Calculated properties

AgTlTe<sub>3</sub> in C2/c, No. 15 by r2SCAN+rVV10 → electron mass (along [101]) 0.27 m_e, electron mass (along b) 0.54 m_e, electron mass (at 7° from [10−1]) 0.60 m_e
Sn<sub>4</sub>InIr<sub>3</sub>Sr<sub>2</sub> in P-4m2, No. 115 by hybrid DFT (HSE06) → calculated band gap 0.00 eV